Task: estimate the DFT (PBEsol) result for polar orthorhombic (Pca21) ZrO2 with Yb on 6.25% of the cation sites and compensating vacancies on 1.56% of the O sites (stress-free, one quasi-random Zr30Yb2O63 cell, uniform polarization reversal with the polar and spacer layers swapping roles) (remark: the same calculation in r2SCAN+rVV10 missed its lab check; real films switch at far lower fields).
Answer: intrinsic coercive field from the path's steepest slope (forward) 7.5 MV/cm and intrinsic coercive field from the path's steepest slope (backward) 6.4 MV/cm

Q: What does r2SCAN meta-GGA give for HfO2:Sr (Pca2₁, 3.12% cation-site substitution, 1.56% of O sites vacant for charge balance) (stress-free, one quasi-random Hf31SrO63 cell, uniform polarization reversal through the tetragonal structure) (remark: the same calculation in r2SCAN+rVV10 missed its lab check; real films switch at far lower fields)?
A: The intrinsic coercive field from the path's steepest slope (forward) is 15.6 MV/cm and the intrinsic coercive field from the path's steepest slope (backward) is 11.4 MV/cm.

Task: estimate the DFT (PBEsol) result for aluminum- and gadolinium-doped Pca2_1 HfO2 with the two dopants on 3.12% and 3.12% of the cation sites respectively and 1.56% of the O sites vacant for charge compensation (stress-free, one quasi-random Hf30AlGdO63 cell, uniform polarization reversal through the tetragonal structure) (remark: the same calculation in r2SCAN+rVV10 missed its lab check; the tetragonal structure is distorted; real films switch at far lower fields).
Answer: intrinsic coercive field from the path's steepest slope (forward) 17.9 MV/cm and intrinsic coercive field from the path's steepest slope (backward) 14.1 MV/cm

Q: What does DFT-LDA give for Gd- and Ta-codoped o-HfO2 (Pca2₁), Gd at 12.5% and Ta at 12.5% of the cation sublattice (stress-free, one quasi-random Hf24Gd4Ta4O64 cell, uniform polarization reversal through the tetragonal structure) (remark: the same calculation in r2SCAN+rVV10 missed its lab check; real films switch at far lower fields)?
A: The intrinsic coercive field from the path's steepest slope (forward) is 12.3 MV/cm and the intrinsic coercive field from the path's steepest slope (backward) is 13.8 MV/cm.